First-principles data

Within r2SCAN, Pb2BeSi2O7 (space group P42/mnm) (remark: without LO-TO splitting) is found to have a maximum zone-center phonon frequency (no LO-TO splitting) of 1053 1/cm.

Within r²SCAN+rVV10, ordered Na0.5Li0.5AcOTe (space group Pccm, no. 49) is found to have a net spin moment of 0.00 Bohr magnetons per atom.